Crystal & Symmetry & System & Functional & Remark & Result \\
\hline
monoclinic F6FeMgSn & C2 & (100) facet, 10.5 Å thick film & HSE06 & - & surface energy 0.31 J/m^2 \\
monoclinic Mo8Ti & C2/m & (010) facet, 8.8 Å thick film & EAM (force field) & - & surface energy 2.07 J/m^2 \\
trigonal AgSe2Y & P-3m1 & (11-20) facet, 8.0 Å thick film & r2SCAN+SOC & doubtful: it includes the strain energy of another functional's geometry & surface energy 0.62 J/m^2 \\
monoclinic InLa2LiMg3Pt & Cm & - & HSE06 & - & D(E) averaged from about 0.4 eV below to about 0.4 eV above E_F 0.511 states/eV per atom \\
orthorhombic La2Pt5Zn5 & Pmmm & neutral V_Zn center (next to 4 Pt and 4 Zn), supercell size: 24 atoms & PBEsol & - & D(E) averaged from about 0.4 eV below to about 0.4 eV above E_F 0.456 states/eV per atom \\
rhombohedral AsBeCs4P & R3m & - & MS2 & - & mixing energy relative to Cs4BeP2 and Cs4BeAs2 in the R-3m structure 0.299 meV per atom \\
delta′-Ti2N & I41/amd & Si substituting for Ti, 1 in 20 & HSE06 & - & ΔE_sub 3.34 eV \\
marcasite-type OsTe2 & - & (010) facet, 6.4 Å thick film & N12 & - & E_vac − E_VBM 4.46 eV \\
Pd2Au & I4/mmm & Zr substituting for Au, 1 in 9 & HSE06 & doubtful & ΔE_sub -4.32 eV \\
monoclinic Al4Cu2NiRh & C2 & Pt_Ni center, 1-in-4 replacement & r2SCAN+rVV10 & - & D(E) averaged from about 0.4 eV below to about 0.4 eV above E_F 0.298 states/eV per atom \\
Ga5As2Sb3 & I-4m2 & (100) surface, 8.4 Å film & PBEsol & - & calculated lowest direct bandgap 0.466 eV \\
iodide of Millon's base (Hg2IN) & - & - & PBEsol & - & volume per atom 27.8 Å³/atom \\
trigonal Co3FePd2 & P3m1 & (11-20) facet, 6.5 Å thick film & HSE06 & - & magnetic moment 1.66 μB/atom \\
AlTaTiW & - & slab model of the (110) surface, around 12 angstroms thick, outermost aluminum swapped out for copper & SOGGA & - & E_vac − E_F 4.60 eV \\
rock-salt SrS & Fm-3m & neutral Sr vacancy, 32-atom cell & r2SCAN+D3(BJ)-ATM & doubtful: the moment doesn't fit the electron count, so bands are partly filled on this k-mesh & M_tot per cell 1.778 μ_B; largest local magnetic moment (spin contribution) 0.210 μ_B \\
orthorhombic Al3Ti2Zr2 & Cmmm & - & MS2 & - & D(E) averaged from about 0.4 eV below to about 0.4 eV above E_F 0.654 states/eV per atom \\